Computed values

Task: estimate the r²SCAN result for Cu3S2 in R32.
Answer: density of states within about 0.4 eV of the Fermi energy 0.716 states/eV per atom

Q: What does optB88-vdW give for trigonal Hf1 S4 Se6 Ti4 in #156 (-3.6% uniaxial strain along [1-100])?
A: The density of states within about 0.4 eV of the Fermi energy is 0.324 states/eV per atom.

Q: What does PBEsol give for monoclinic Ag4 In1 Sb4 Sn3 in #6?
A: The density of states within about 0.4 eV of the Fermi energy is 0.416 states/eV per atom.

Q: What does HISS give for Pt3AuZn2 in P4/mmm?
A: The density of states within about 0.4 eV of the Fermi energy is 0.225 states/eV per atom.